{"compound": "Rh₂Pd₁₃(010) surface", "space_group": "#2", "system": "d_slab = 11.6 Å", "method": "r2SCAN meta-GGA", "vacuum work function [eV]": 4.86}
{"compound": "Y₄Rh₃Au", "space_group": "#123", "system": "neutral Y_Rh center (site 2 of 2), 32-site supercell, all Δμ = 0 relative to the elemental phases", "method": "PET-MAD-S 1.6 (machine-learned potential)", "defect formation enthalpy ΔHf [eV]": 3.41}